crystal & space group & case & functional & result \\
\hline
La2CuSbS5 & Ima2 & - & r²SCAN & modulus of rigidity (G) 36 GPa; Young's modulus of elasticity 91 GPa \\
GdIrSnH2 & P63/mmc, no. 194 & - & r²SCAN & modulus of rigidity (G) 43 GPa; Young's modulus of elasticity 115 GPa \\
CrReB & Ima2, no. 46 & - & r²SCAN & modulus of rigidity (G) 189 GPa; Young's modulus of elasticity 464 GPa \\
BaNbO(IO3)5 & Cc, no. 9 & - & r2SCAN+rVV10 & modulus of rigidity (G) 21 GPa; Young's modulus of elasticity 53 GPa \\
SiBCP & R3m, no. 160 & - & GGA-PBE & modulus of rigidity (G) 159 GPa; Young's modulus of elasticity 371 GPa \\
Rb2LiAlF6 & Fm-3m, no. 225 & - & r²SCAN & modulus of rigidity (G) 18.2 GPa \\
Dy2PtAu3In2 & R3m, no. 160 & - & GGA-PBE & modulus of rigidity (G) 18 GPa; Young's modulus of elasticity 51 GPa \\
PbAl2GeO6 & R-3, no. 148 & - & r2SCAN+rVV10 & modulus of rigidity (G) 45.8 GPa; Young's modulus of elasticity 111 GPa \\
Cs3AgPt2Te4 & C2/m & - & r²SCAN & modulus of rigidity (G) 9 GPa; Young's modulus of elasticity 25 GPa \\
CdSbO2F & P21/m & - & r²SCAN & modulus of rigidity (G) 16 GPa; Young's modulus of elasticity 44 GPa \\
CeCoP & P63/mmc, no. 194 & - & r²SCAN & modulus of rigidity (G) 19 GPa; Young's modulus of elasticity 52 GPa \\
Pd2As & Cmc21, no. 36 & - & r²SCAN & modulus of rigidity (G) 32 GPa; Young's modulus of elasticity 88 GPa \\
chalcopyrite CuBS2 & - & - & GGA-PBE & modulus of rigidity (G) 64 GPa; Young's modulus of elasticity 162 GPa \\
FeCoBeSi & P4/nmm & - & GGA-PBE & modulus of rigidity (G) 131 GPa; Young's modulus of elasticity 330 GPa \\
Sc2BeC2 & I4/mmm, no. 139 & - & GGA-PBE & modulus of rigidity (G) 61 GPa; Young's modulus of elasticity 158 GPa \\
Mg2AgAu4Pb & P63/mmc, no. 194 & - & r²SCAN & modulus of rigidity (G) 15 GPa; Young's modulus of elasticity 41 GPa \\
PaUO4Cl2 & P21/m, no. 11 & - & r2SCAN+rVV10 & modulus of rigidity (G) 33 GPa; Young's modulus of elasticity 83 GPa \\
ferruccite (sodium tetrafluoroborate) & - & - & r²SCAN & modulus of rigidity (G) 14.3 GPa \\
GdAu & Pmma, no. 51 & - & r²SCAN & modulus of rigidity (G) 16 GPa; Young's modulus of elasticity 45 GPa \\
Pt2Au7In3 & P4/mmm & - & r²SCAN & modulus of rigidity (G) 35 GPa; Young's modulus of elasticity 98 GPa \\
Th2SnN2Br & P4/nmm, no. 129 & no spin & r²SCAN & modulus of rigidity (G) 29 GPa; Young's modulus of elasticity 72 GPa \\
Sr2Mg2Bi2O & I4/mmm, no. 139 & no spin & r2SCAN+rVV10 & modulus of rigidity (G) 33 GPa; Young's modulus of elasticity 81 GPa \\
Sc2MgZnSi2 & Immm & - & r²SCAN & modulus of rigidity (G) 62 GPa; Young's modulus of elasticity 150 GPa \\
K3Zn2F7 & I4/mmm & - & r²SCAN & modulus of rigidity (G) 28 GPa; Young's modulus of elasticity 74 GPa \\
K2HgIBr3 & P21 & - & r2SCAN+rVV10 & modulus of rigidity (G) 5 GPa; Young's modulus of elasticity 13 GPa \\
YZrTaO6 & C2/c & - & r²SCAN & modulus of rigidity (G) 56 GPa; Young's modulus of elasticity 148 GPa \\
Ba2HgBi2 & Ibam, no. 72 & - & r2SCAN+rVV10 & modulus of rigidity (G) 14 GPa; Young's modulus of elasticity 37 GPa \\
Re2Co3Be & P63/mmc, no. 194 & no spin & r²SCAN & modulus of rigidity (G) 183 GPa; Young's modulus of elasticity 463 GPa \\
scheelite-type NaIO4 & I41/a & - & GGA-PBE & modulus of rigidity (G) 11.2 GPa; Young's modulus of elasticity 29 GPa \\
EuMg5Bi2Sb2 & P-3m1, no. 164 & - & r²SCAN & modulus of rigidity (G) 21.5 GPa; Young's modulus of elasticity 55 GPa \\
Cu5ScSe4 & I-4, no. 82 & - & r2SCAN+rVV10 & modulus of rigidity (G) 25 GPa; Young's modulus of elasticity 66 GPa \\
RbHoF4 & P6/mmm, no. 191 & - & r2SCAN+rVV10 & modulus of rigidity (G) 22 GPa; Young's modulus of elasticity 57 GPa \\